Calculated properties

When the homogeneous gas reaction in which Sc(C2H5)Cl2 and Zn(C2H5)2 swap ligands to yield Sc(C2H5)2Cl and Zn(C2H5)Cl is calculated with collision-limit rate theory on r²SCAN-D4//ωB97X-D3(BJ) (remark: not checked against measurements; no saddle was found, and the real rate may be far lower), the common logarithm of an upper bound on the second-order rate coefficient in cm³ molecule⁻¹ s⁻¹ at 100 °C in the infinite-pressure limit is -18.4, the common logarithm of an upper bound on the second-order rate coefficient in cm³ molecule⁻¹ s⁻¹ at 200 °C in the infinite-pressure limit is -16.6, the common logarithm of an upper bound on the second-order rate coefficient in cm³ molecule⁻¹ s⁻¹ at 300 °C in the infinite-pressure limit is -15.3 and the common logarithm of an upper bound on the second-order rate coefficient in cm³ molecule⁻¹ s⁻¹ at 400 °C in the infinite-pressure limit is -14.5. When an ordered monolayer of the carboxylic acid C8H8O2 (R-COOH → RCOO* + ½ H2, R = benzyl) on bare Ir(111) is calculated with optB88-vdW on rev-vdW-DF2 geometries (remark: not checked against measurements; a thicker slab probably binds a little more strongly; a small difference, which magnifies errors), the incremental reaction energy per added molecule (3.93 → 4.49 nm⁻², negative if exothermic) is 0.1 eV and the incremental reaction energy per added molecule (4.49 → 5.24 nm⁻², negative if exothermic) is -0.3 eV. When a single Mg_Si defect in the first atomic layer of Ni/Si-terminated NiSi(010) (crystal axes b, a, c in order of increasing length) is calculated with RPBE on rescaled rev-vdW-DF2 geometries (remark: the same calculation in rev-vdW-DF2 missed its lab check on pure metals), the substitution energy of Mg for Si relative to bulk Mg and bulk Si is -0.27 eV and the energy of the impurity at this site relative to the same kind of site 5.0 Å deep (negative means more stable here) is -1.02 eV. We ran r²SCAN on HSE06 geometries on silicon on the hafnium site adjacent to tungsten on the hafnium site in m-HfO2 (charge 0, spin 1, about C1 symmetry, nucleus: O with 1 Si at 1.70 Å, 1 W at 2.36 Å and 2 Hf at 2.42 to 2.77 Å, 2.36 Å from the atom with the most spin) (remark: in a test radical the isotropic part was over 25% off the all-electron value) and found that its isotropic hyperfine parameter a for ¹⁷O is -16.1 MHz and its uniaxial hyperfine constant b of the oxygen-17 nucleus (A∥ = a + 2b) is -1.63 MHz. When the reaction Ge-Se + NH3 → Ge-NH2 + H-Se of one molecule with one Ge-Se bond in amorphous-phase GeSe (for a single 2.43 Å bond selected for its low transition-state energy, attacked Ge coordinated by 2 Se and 2 Ge, leaving Se by 2 Ge, Ge–Se–Ge angle 94°) is calculated with r²SCAN+rVV10 (remark: this method missed its lab check on reaction energies; a learned potential made the glass; other bonds change too), the reaction free energy ΔG (T = 25 °C, p = 1 bar for each gas) is 0.88 eV, the reaction free energy ΔG (T = 400 °C, p = 1 bar for each gas) is 1.50 eV and the reaction free energy ΔG (T = 900 °C, p = 1 bar for each gas) is 2.26 eV. When a single interstitial Sn atom in a-Si4O5N2 (mean of per-cell minimum-energy sites) is calculated with HSE06 on r²SCAN geometries (remark: not checked against measurements; a learned potential made the glass; charge or spin leaves the guest in some cells), the charge-state transition level (+2/+1) referenced to the VBM is 2.34 eV and the charge-state transition level (+1/0) referenced to the VBM is 2.62 eV. We ran HSE06 ΔSCF on r²SCAN+rVV10 geometries on a surface N atom (bonded to 2 H and Si, and to In of the adsorbate; 0.1 Å below the adsorbate-free surface's top heavy atom) beside the adsorbed product of the step N-H* + InMe3 → N-InMe2* + CH4 on dimerized Si(100) (2×1) fully covered by NH2/H pairs, one per dimer, with the NH2 groups in line along one side of the row (adsorbate coverage of 0.85 per nm²) (remark: its lab check passed, but had no case like this; the product may have lower forms) and found that its N 1s core ionization energy (relative to the vacuum level of the surface with no adsorbate, calibrated using one experimental peak) is 403.35 eV. We ran DFT-HSE06 on hydrogen on the phosphorus site in ordered Ga0.75Al0.25P in P-43m (alloy with an ordered atomic arrangement) and found that its charge-state transition level (+2/0) referenced to the VBM is 0.91 eV and its charge-state transition level (+2/0) under the CBM is 1.38 eV. We ran r²SCAN on HSE06 geometries on beryllium on the gallium site adjacent to magnesium on the gallium site in monoclinic Ga2O3 (defect charge -1, S = 1/2, Ga positions (4 × O, d_avg = 1.84 Å) and (6 × O, d_avg = 2.00 Å), ~C1 point symmetry) and found that its total spin population on the Be atoms is -0.01 electrons, its total spin population on the Ga atoms is -0.01 electrons, its total spin population on the Mg atoms is 0.00 electrons and its total spin population on the O atoms is 1.03 electrons. We ran PBEsol on rescaled r²SCAN geometries on a free-standing (101) nanofilm (thickness 0.36 nm) of Al3Os2 in I4/mmm (6 atomic planes, both surfaces truncated at the Al plane 0.59 Å above the next Al plane, current in the [010] direction at 300 K) (remark: not checked against measurements) and found that its width-normalised Sharvin conductance GSh/W is 2.71 G₀/nm, its ballistic conductance per unit cross-sectional area is 0.578 ×10¹⁵ S/m², its specific ballistic conductance (G/A) divided by its bulk value is 1.04 and its ratio of electrical conductivity to that of the bulk for a common constant relaxation time is 0.566. When an S atom (in O2S; bonded to 2 O, and to C of the surface) of reacted SO2 (turned into CH3O2S (with CH3 from the slab, on Si)) on α-cristobalite SiO2(101) with 2.4 OSiMe3 and 2.4 OH per nm² (coverage 0.61 per nm²) is calculated with PBEsol ΔSCF on r²SCAN+rVV10 geometries (remark: not checked against measurements; one of several forms of this termination; other products may be lower), the S 2p3/2 XPS peak shift in binding energy, referenced to S with 2 bonded O neighbours in SO2 vapour is -3.30 eV. We ran transition-state theory on HSE06-D3(BJ)//r²SCAN+rVV10 on the reaction Zn(CH3)2(g) → ZnCH3* + CH3* (dissociative adsorption; ZnCH3 goes to the As atom and CH3 to the Ga atom) at two bonded surface atoms (bare Ga and bare As) on clean GaAs(111)A-(2×2) surface (1.66 nm² supercell) (remark: r2SCAN+rVV10 missed its lab check on barriers; a lower path may exist) and found that its lg(r/s⁻¹) per free surface site, gas → TS, 1 Torr, 400 °C is 4.1, its lg(r/s⁻¹) per free surface site, gas → TS, 1 Torr, 550 °C is 3.7, its lg(r/s⁻¹) per free surface site, gas → TS, 1 Torr, 700 °C is 3.4, its lg(k/s⁻¹), adsorbed state → TS, at 400 °C is 11.0, its lg(k/s⁻¹), adsorbed state → TS, at 550 °C is 11.2 and its lg(k/s⁻¹), adsorbed state → TS, at 700 °C is 11.4. When an O atom (bonded to 1 In, 1 Ga and 2 Zn; 3.78 Å from the defect) at interstitial H (charge -1; as H on metal; nearest metals Ga at 1.6 Å, Zn at 1.8 Å, In at 2.5 Å, Zn at 2.7 Å and Ga at 3.1 Å) in amorphous 4:1:1 indium-gallium-zinc oxide is calculated with DFT-r2SCAN (remark: not checked against measurements; a learned potential made the glass; usually not the lowest form at this charge; includes a lasting rearrangement of the glass; without the cell's charged background, about 0.2 eV higher per unit of positive charge; with the core hole its sign may differ), the O 1s XPS binding energy shift (initial-state approximation) referenced to the mean of all O sites in the defect-free film is 0.31 eV and the initial-state chemical shift of the O 1s XPS binding energy from the same atom's defect-free value is 0.04 eV. We ran ωB97X-D3(BJ) on the reactant adduct in the vapor-phase protolysis step InCl3 + PH3 → In(PH2)Cl2 + HCl (2S+1 = 1) and found that its ΔS with respect to the free reactants at 298 K and 1 bar is -132.6 J/(mol K) and its net Hirshfeld charge on the first reactant moiety is -0.34 e. We ran LAK on r²SCAN geometries on a Zn atom (bonded to 4 O and 1 H; to 4 O without the defect; 2.02 Å from the defect) at interstitial H (charge -1; as H on metal; nearest metals Zn at 1.7 Å, Zn at 2.0 Å, Zn at 2.4 Å, Zn at 2.5 Å and Zn at 2.9 Å) in amorphous Ga-Zn mixed oxide with a molar Ga-to-Zn ratio of 1:5 (remark: such values missed their lab check; a learned potential made the glass; usually not the lowest form at this charge) and found that its QCC C_Q for Zn-67 is -17.0 MHz. When tetragonal (P42/nmc) ZrO2:Sc with Sc at a cation-site fraction of 12.5% and compensating V_O at an O-site fraction of 3.12% (in-plane cell vectors of the polar phase's (111) plane scaled by -2% biaxial strain, own orientation of lowest energy, one special quasi-random Zr28Sc4O62 cell) is calculated with r²SCAN+rVV10, the mean qB(Sc) is 2.12 e, the mean qB(Zr) is 2.69 e and the mean qB(O) is -1.35 e. When the nearest metal to an H on metal at an O vacancy holding two H (charge +2) in amorphous In-Ga mixed oxide with a molar In-to-Ga ratio of 1:1 is calculated with r²SCAN ΔSCF (remark: not checked against measurements; a learned potential made the glass; without the cell's charged background, about 0.2 eV higher per unit of positive charge; some sites aren't minima in HSE06), the average Ga 2p binding energy shift for 7 sites occupied by Ga, with respect to the Ga average in the defect-free film is 0.32 eV, the Ga 2p binding energy minus its mean value in the defect-free film (minimum over 7 Ga sites) is 0.14 eV and the Ga 2p BE shift vs. the defect-free film's Ga mean (highest of 7 sites occupied by Ga) is 0.78 eV. We ran r²SCAN+rVV10 on wurtzite AlN with Zn on 16.7% of the cation sites and Ti on 16.7% of the cation sites ((0001) film at +1% biaxial strain, one quasi-random Al32Zn8Ti8N48 cell, uniform polarization reversal through the layered hexagonal structure) (remark: this method missed its lab check; real films switch at far lower fields) and found that its intrinsic Ec from the steepest slope of the path (forward) is 24.4 MV/cm and its Ec,int from the path's maximum slope, backward direction is 23.5 MV/cm. When one F atom replacing one O atom in amorphous Ga-Zn oxide (Ga:Zn atomic ratio 1:1) (in place of an O atom that had three Ga nearest neighbors at 1.85, 1.86 and 1.87 Å) is calculated with HSE06 (relaxed in HSE06) (remark: a learned potential made the glass; not checked against measurements; one site in one model), the Fermi level, counted upwards from the conduction band minimum, at which the ion takes two electrons and parts into a neutral O vacancy and a distant ion (charge +1) is -0.33 eV. When a C atom (in CH3; bonded to 3 H, and to Ti of the surface; one of 2 alike) of the adsorbed product of the step AlMe2* → AlMe* + Me* (earlier: AlMe3 monomer dissociates at its bond to Me) on bare anatase TiO2(101) (coverage 0.86 per nm²) is calculated with HSE06 ΔSCF on r²SCAN+rVV10 geometries (remark: not checked against measurements; the product may have lower forms), the ΔBE(C 1s) vs. C bonded to 3 H and Al in AlMe3(g) is -1.44 eV. We ran DFT-HSE06 on a Si atom (bonded to 4 N at 1.66 to 1.87 Å; 1.8 Å from the defect's centre; 2.9 Å into the amorphous Si3N4 from the interface at the N face (000-1) of Al0.25Ga0.75N) at an N vacancy (charge +1; 2.3 Å into the amorphous Si3N4 from the interface at the N face (000-1) of Al0.25Ga0.75N) in a stack of Al0.25Ga0.75N capped with Si3N4 on its polar surfaces (remark: one small model of the interface; includes a wider rearrangement of the stack; a bond of the stack has broken; a lower structure may be missing) and found that its IAO atomic charge of silicon in the electronic ground state is 1.49 e. We ran LAK on r²SCAN geometries on an In atom (bonded to 6 O; 3.94 Å from the defect) at an O vacancy with one H 2.0 Å away (charge -1; as H on metal; the missing O was bonded to 1 In, 1 Ga and 1 Zn; the metals nearest to the vacant site are Zn at 1.6 Å, Ga at 1.7 Å, In at 2.3 Å, Zn at 3.4 Å and In at 3.4 Å) in amorphous 5:1:6 indium-gallium-zinc oxide (remark: such values missed their lab check, which had only other elements; a learned potential made the glass; it may ionize in a larger cell; metals trap two of the electrons, and in HSE06 such forms are almost never as stable as charge +1) and found that its nuclear quadrupole interaction constant C_Q(¹¹⁵In) is 128 MHz. When N on O's site next to Zr on Al's site in α-Al2O3 in R-3c (charge -1, C1 symmetry, atom: the defect's N, with 3 Al and 1 Zr as neighbours) is calculated with DFT-r2SCAN, the single-atom spring constant k_max along the stiffest direction with all other atoms clamped is 35.5 eV/Å², the middle eigenvalue of the on-site force-constant matrix with all other atoms held fixed is 27.1 eV/Å² and the on-site force constant along the softest direction (all other atoms fixed) is 15.3 eV/Å². When the reaction 2 Ni(PF3)4(g) + 3 AlI3(g) + 9/2 H2(g) → Ni2Al3(s) + 8 PF3(g) + 9 HI(g) is calculated with ωB97M-V with measured sublimation enthalpies and rev-vdW-DF2's formation energy of the solid (remark: this method missed its lab check), the 298 K reaction enthalpy is 7.28 eV.